Calculated properties

[DD-RSH-CAM] Ga1 In1 O4 Zn1 in R3m, no. 160, La_In (remark: this charge state isn't settled): distance from the La atom to its nearest neighbour, O (charge +2) = 2.24 Å, displacement of the La atom from the lattice site (charge +2) = 0.75 Å, distance from the La atom to its nearest neighbour, O (charge +1) = 2.26 Å, displacement of the La atom from the lattice site (charge +1) = 0.12 Å, distance from the La atom to its nearest neighbour, O (charge 0) = 2.37 Å, displacement of the La atom from the lattice site (charge 0) = 0.03 Å
[DD-RSH-CAM] alpha-quartz GeO2 in P3121, no. 152, La_Ge (remark: this charge state isn't settled): distance from the La atom to its nearest neighbour, O (charge -1) = 2.21 Å, displacement of the La atom from the lattice site (charge -1) = 0.31 Å
[DFT (r2SCAN)] MgAl2O4 spinel in Fd-3m, La on Mg's site: distance from the La atom to its nearest neighbour, O (charge +1) = 2.16 Å, displacement of the La atom from the lattice site (charge +1) = 0.01 Å
[hybrid DFT (HSE06)] rhombohedral YOF, La_Y (remark: this charge state isn't settled): distance from the La atom to its nearest neighbour, O (charge -2) = 2.36 Å, displacement of the La atom from the lattice site (charge -2) = 0.11 Å
[r2SCAN+rVV10] alpha-SnO, La_Sn: distance from the La atom to its nearest neighbour, O (charge +1) = 2.34 Å, displacement of the La atom from the lattice site (charge +1) = 0.06 Å
[DFT (r2SCAN)] zircon (ZrSiO4), La_Si: distance from the La atom to its nearest neighbour, O (charge +3) = 2.06 Å, displacement of the La atom from the lattice site (charge +3) = 1.23 Å, distance from the La atom to its nearest neighbour, O (charge +1) = 2.12 Å, displacement of the La atom from the lattice site (charge +1) = 0.75 Å, distance from the La atom to its nearest neighbour, O (charge 0) = 2.03 Å, displacement of the La atom from the lattice site (charge 0) = 0.79 Å
[hybrid DFT (HSE06)] Si2ON2 in Cmc21, La on Si's site (remark: this charge state isn't settled): distance from the La atom to its nearest neighbour, O (charge -1) = 2.16 Å, displacement of the La atom from the lattice site (charge -1) = 0.89 Å, distance from the La atom to its nearest neighbour, O (charge -3) = 2.19 Å, displacement of the La atom from the lattice site (charge -3) = 0.84 Å
[DFT (r2SCAN)] ordered Hf0.5Zr0.5O2 in P21, no. 4, La_Zr, chemically ordered alloy: distance from the La atom to its nearest neighbour, O (charge 0) = 2.22 Å, displacement of the La atom from the lattice site (charge 0) = 0.11 Å
[DFT (r2SCAN)] Dy2O3 in Ia-3, La on Dy's site, on the 8a site with 6 O neighbours at a mean 2.28 Å (remark: this charge state isn't settled): distance from the La atom to its nearest neighbour, O (charge +1) = 2.36 Å, displacement of the La atom from the lattice site (charge +1) = 0.03 Å
[DFT (r2SCAN)] tetragonal BaTiO3, La_Ti (remark: the perfect host is probably unstable at 0 K): distance from the La atom to its nearest neighbour, O (charge 0) = 2.22 Å, displacement of the La atom from the lattice site (charge 0) = 0.09 Å, distance from the La atom to its nearest neighbour, O (charge -1) = 2.23 Å, displacement of the La atom from the lattice site (charge -1) = 0.06 Å
[DFT (r2SCAN)] zircon-type HfSiO4, La_Hf (remark: this charge state isn't settled): distance from the La atom to its nearest neighbour, O (charge +1) = 2.23 Å, displacement of the La atom from the lattice site (charge +1) = 0.24 Å
[DD-RSH-CAM] trigonal LiNbO3, La_Li: distance from the La atom to its nearest neighbour, O (charge +3) = 2.27 Å, displacement of the La atom from the lattice site (charge +3) = 0.53 Å, distance from the La atom to its nearest neighbour, O (charge +2) = 2.26 Å, displacement of the La atom from the lattice site (charge +2) = 0.51 Å, distance from the La atom to its nearest neighbour, O (charge +1) = 2.27 Å, displacement of the La atom from the lattice site (charge +1) = 0.56 Å
[DFT (r2SCAN)] cubic Sc2O3 in Ia-3, La on Sc's site, on the 8a site with 6 O neighbours at a mean 2.12 Å: distance from the La atom to its nearest neighbour, O (charge +1) = 2.32 Å, displacement of the La atom from the lattice site (charge +1) = 0.09 Å
[DD-RSH-CAM] anatase TiO2 in I41/amd, no. 141, La_Ti: distance from the La atom to its nearest neighbour, O (charge +3) = 2.20 Å, displacement of the La atom from the lattice site (charge +3) = 0.36 Å, distance from the La atom to its nearest neighbour, O (charge +1) = 2.23 Å, displacement of the La atom from the lattice site (charge +1) = 0.01 Å, distance from the La atom to its nearest neighbour, O (charge -1) = 2.21 Å, displacement of the La atom from the lattice site (charge -1) = 0.02 Å